Calculated properties

r2SCAN on HSE06 geometries run on 2H-aluminum nitride, N-site vacancy neighboring Zr incorporated on the Al sublattice, charge 0, spin 1, about Cs symmetry, nucleus: Al with 3 N at 1.90 to 1.92 Å, 2.93 Å from the atom with the most spin, mean of 2 alike (remark: the isotropic part lacks core polarization) finished: isotropic ²⁷Al hyperfine coupling a = 83.1 MHz, axial ²⁷Al hyperfine coupling b (A∥ = a + 2b) = 7.73 MHz
r2SCAN on HSE06 geometries run on sapphire (aluminum oxide), Y incorporated on the Al sublattice neighboring F incorporated on the O sublattice, charge 0, spin 1/2, about C1 symmetry, nucleus: Al with 6 O at 1.77 to 2.00 Å, 3.6 Å from the atom with the most spin (remark: this charge is never the stable one; the isotropic part lacks core polarization) finished: isotropic ²⁷Al hyperfine coupling a = 31.6 MHz, axial ²⁷Al hyperfine coupling b (A∥ = a + 2b) = 1.42 MHz